Calculated properties

MoH(CO)3(a) → MoH(CO)2(a) + CO(a) on the molybdenum (110) surface | rev-vdW-DF2 | molybdenum-carbon distance in the activated complex (bond being broken): 2.84 Å | magnitude of the TS imaginary frequency with the slab atoms held fixed: 49 cm^-1 | Q_ads^TS (Bader, net): -2.87 e | ZPE difference between transition state and initial state: -0.01 eV